DFT results

reaction of H2O2 with Y(OH)F(H2O)–OY(OH)2(H2O) (model compound for Y2O3) in water that cleaves the Y–O linkage but not the reagent's O–O bond, microsolvated by 3 extra waters, 1 mol/L etchant, metal binds the entering ligand first by ωB97M-V/SMD//B3LYP-D4 (remark: this method missed its lab check; includes the metal's uptake of water; the metal may hold too few waters; forms with a further bridge, which can be much lower, were left out) => electronic energy of the reactant complex relative to the separated reactants -155.4 kJ/mol, electronic energy of the first transition state relative to the separated reactants (Y-O forms and H transfer) -142.4 kJ/mol
the reaction 5 TiF4(g) + 32 SiHCl3(g) → Ti5Si3(s) + 9 SiCl4(g) + 20 SiCl3F(g) + 16 H2(g) by r2SCAN+rVV10//rev-vdW-DF2 (remark: this method missed its lab check, putting depositions too far uphill) => electronic reaction energy -3.50 eV, reaction free energy with each gas at 1 bar (200 °C) -6.20 eV, reaction free energy with each gas at 1 bar (300 °C) -6.65 eV, reaction free energy with each gas at 1 bar (400 °C) -7.13 eV
GaInO4Zn (R3m), Li interstitial, ordered host, 1×10²⁰ defects per cm³ in charge state +1, excluding free-carrier scattering by PBEsol (partly with r2SCAN force constants) + T-matrix and Boltzmann transport (remark: the same calculation in r2SCAN missed its lab check on dopants that give free carriers; the defect's scattering is probably a little low; the real, disordered material conducts heat much less well) => mean phonon-defect scattering rate (0.5 THz) 0.016 ns⁻¹, mean phonon-defect scattering rate (1 THz) 0.26 ns⁻¹, mean phonon-defect scattering rate (1.5 THz) 1.7 ns⁻¹
(101) surface of α-cristobalite SiO2 with a single-silanol density of 4.9 nm⁻², etch step (*O)SnF3 + HF(g) + H2O(g) → *OH + H2O(g) + SnF4(g) (HF breaking the last Sn-O back bond, with H2O as the proton's relay; once the site has reacted with 2 HF; Sn in place of the reacting Si atom; the site also has a dative bond to *OH), 1.63 nm² supercell by HSE06-D3(BJ)//r2SCAN+rVV10 with a ωB97M-V cluster correction (remark: r2SCAN+rVV10 missed its lab check on barriers; a barrierless path may exist; a higher saddle may lie on the way; the saddle covers only a later part of the step) => transition-state energy (relative to the separated reactants) -0.37 eV
a-InGaO (In:Ga = 1:5), O atom (bonded to 1 In and 2 Ga; 3.09 Å from the defect) at an O vacancy with one H 2.9 Å away (charge -1; as H on metal; the missing O was bonded to 4 Ga; the metals nearest to the vacant site are Ga at 1.4 Å, Ga at 1.5 Å, Ga at 2.4 Å, Ga at 3.5 Å and Ga at 3.8 Å) by r²SCAN (remark: such values missed their lab check; a learned potential made the glass; metals trap two of the electrons, and in HSE06 such forms are almost never as stable as charge +1) => quadrupole coupling C_Q of ¹⁷O 6.33 MHz, field-gradient asymmetry η 0.26
hydrogenated amorphous silicon carbonitride (SiCN:H) with 21% H (modelled as Si46N32C26H28), reaction Si-C + H2 → Si-H + H-C of one molecule with one Si-C bond, at one 1.9 Å bond picked for a low product, with the attacked Si bonded to 2 N and 2 C, and the leaving C to 3 Si at angles of 110° and 117° to the bond, with the molecule beside it, before it reacts by r2SCAN+rVV10 (remark: the glass is a bond-switching model) => distance from the attacked Si to the leaving C 1.90 Å, distance from the attacked Si to the molecule's attacking H 2.79 Å, distance from the molecule's attacking H to the transferred H 0.75 Å, distance from the leaving C to the transferred H 2.99 Å
monoclinic HfO2 (P2_1/c), In–Cu defect pair (In_Hf–Cu_i), charge +1, spin 1/2, about C1 symmetry, nucleus: Hf with 7 O at 2.05 to 2.22 Å and 1 Cu at 2.58 Å, 2.58 Å from the atom with the most spin by HSE => net spin on the atom (in its Voronoi cell) -0.005 electrons, net d spin on the atom (in its PAW sphere) -0.004 electrons
anatase TiO2 (101) (bulk I41/amd, free-standing slab, 6 cation layers), 2×1 cell, bare, doped with 1 N for O and 1 F for O per 39 Å² cell, dopants in the second cation layer by LDA on r2SCAN+rVV10 geometries (remark: not checked against measurements) => solution energy (taking up HF and NH3 and giving off H2O) 1.493 eV per N, change on doping in the vacuum-level step (face near the dopants minus far face) -0.15 eV
4H-CSi, C–P defect pair (C_Si–P_Si), Si(k) and Si(k) sites, total magnetization 1 μ_B (q = 0) and 0 μ_B (q = -1) by r2SCAN + one-dimensional multiphonon theory with HSE06 coupling (remark: one charge is never the lowest (negative U); from an extrapolated curve; other routes probably dominate; such values missed their lab check badly, and real capture can be far faster) => direct multiphonon capture cross-section at 300 K (hole capture at charge -1) 2.9e-20 cm²
rhombohedral AlLaO3 (R-3c), N-on-O substitution by r2SCAN with HSE06 band edges (remark: such peaks were too low in GaN; this method missed its lab check on levels) => emission peak if radiative (electron capture at charge 0) 2.29 eV
MoP (P-6m2), In on Mo's site by PBEsol on r2SCAN geometries (remark: not checked against measurements) => solution energy (against bulk In and bulk Mo) 4.28 eV
α-AlF3(01-12) with one extra AlF3 formula unit, added Al atom (originally bonded to 5 F) carrying 1 DME (DME = 1,2-dimethoxyethane), surface unit cell of 1.92 nm² by r2SCAN+rVV10 (remark: a state may be metastable) => Bader charge of the Al atom 2.63 e, total Bader charge of the ligands 0.09 e, outward displacement of the Al atom 0.65 Å, length of the Al atom's shortest bond to the surface 1.78 Å, number of the Al atom's remaining bonds to the surface 2
a single Pb adatom on Si(100)-(2×1), with one Cl on each dimer atom by GGA-PBEsol (remark: the same calculation in r2SCAN+rVV10 missed its lab check on barriers; the adatom is metastable, as it's lower once it enters or rearranges the surface) => hopping diffusion barrier in the easiest direction 1.006 eV
β-Ga2O3 (C2/m), Ca–vacancy defect pair (Ca_Ga–Vac_O), charge +2, spin 1/2, on the Ga site with 4 O at a mean 1.84 Å and the O site with 3 Ga at a mean 1.91 Å, about C1 symmetry, nucleus: Ga with 6 O at 1.92 to 2.08 Å, 2.06 Å from the atom with the most spin by HSE => net spin on the atom (in its Voronoi cell) -0.006 electrons, net s spin on the atom (in its PAW sphere) -0.003 electrons, net p spin on the atom (in its PAW sphere) -0.006 electrons
Pca2₁ HfO2 with Sc on 12.5% and Mo on 6.25% of the cation sites, zero pressure, single Hf26Sc4Mo2O64 SQS realization, lowest switching path found with all atoms free to move independently, 32 f.u. by GGA-PBEsol (remark: not checked against measurements; the saddle is unconfirmed) => switching barrier 36.0 meV per formula unit
polar orthorhombic (Pca21) HfO2 with La on 3.12% of the cation sites and V on 3.12% of the cation sites, stress-free, one quasi-random Hf30LaVO64 cell, uniform polarization reversal with the polar and spacer layers swapping roles by DFT-LDA (remark: not checked against measurements; another path to the same state is lower) => switching barrier 104.7 meV per formula unit
Mo_Ti defect at a depth of 4.5 Å in Si-terminated C49-TiSi2(021), axes a < c < b by rev-vdW-DF2 (remark: this method missed its lab check on pure metals; the real surface would probably be partly covered by its own adatoms) => substitution energy (Mo taken from solid Mo, Ti returned to solid Ti) 1.04 eV
polar Pca2₁ ZrO2 containing Eu on 6.25% of cation sites together with compensating O-site vacancies on 1.56% of O sites, zero stress, single Zr30Eu2O63 SQS, single domain, axis 1 ∥ long axis, axis 3 ∥ P (fluorite reference) by GGA-PBEsol (remark: not checked against measurements) => elastic constant C44 70 GPa, elastic constant C55 72 GPa, elastic constant C66 105 GPa
BN (F-43m), vacancy–H defect pair (Vac_N–H_i), charge +2, C3v symmetry, local vibrational mode: the only one by r²SCAN (remark: the H fills the vacancy; may lie within the host's longitudinal optical band) => share of the mode's kinetic energy (on the defect's H) 0.34, share of the mode's kinetic energy (on a nearby B, the highest in share of 3 such) 0.07, share of the mode's kinetic energy (on a nearby B, the 2nd highest in share of 3 such) 0.07, share of the mode's kinetic energy (on a nearby B, the 3rd highest in share of 3 such) 0.07, angle of the motion from a ⟨111⟩ direction (for the defect's H) 1 degrees
a-In–Ga–Zn–O with cation ratio In:Ga:Zn = 10:1:1, O atom (bonded to 2 In and 2 Zn; 2.93 Å from the defect) at an O vacancy (charge +2; the missing O was bonded to 2 In and 2 Zn; nearest metals Zn at 2.2 Å, In at 2.3 Å, In at 2.5 Å, Zn at 2.5 Å and In at 3.4 Å) by HSE06 on r2SCAN geometries (remark: such values missed their lab check; a learned potential made the glass) => quadrupole coupling C_Q of ¹⁷O -2.23 MHz
CHC(O)CHC(CH)O* + O* → CHC(O)CC(CH)O* + OH* on Ir(100) by r2SCAN+rVV10//rev-vdW-DF2 (remark: the same calculation in rev-vdW-DF2 missed its lab check) => activation barrier from the separately adsorbed reactants 1.65 eV
ordered AlSb0.75As0.25 (P-43m), Si-on-Sb substitution, atomically ordered alloy by DD-RSH-CAM (remark: this method missed its lab check) => highest stable charge 0.00 e, lowest stable charge -1 e
CaF2 (Fm-3m), La on Ca's site next to a vacancy of F, in its lowest form at each charge by DD-r2SCAN (remark: not checked against measurements) => relaxation volume (charge +1, Fermi level at the valence band top) 10.5 Å³, relaxation volume (charge +1, Fermi level at the conduction band bottom) 21.9 Å³
clean Rh(111), surface Rh atom (bonded to 9 Rh, and to 2 C of the adsorbate; 0.2 Å above the adsorbate-free surface's top heavy atom; one of 2 alike) beside intact adsorbed Ru(EtCp)2, adsorbed at an areal density of 1.01/nm² by r2SCAN on r2SCAN+rVV10 geometries (remark: partly dissociated, with a bond stretched by over 18%) => Bader charge of Rh (ground state) 0.06 e, Bader charge of Rh (with the core hole, counting its charge) -0.06 e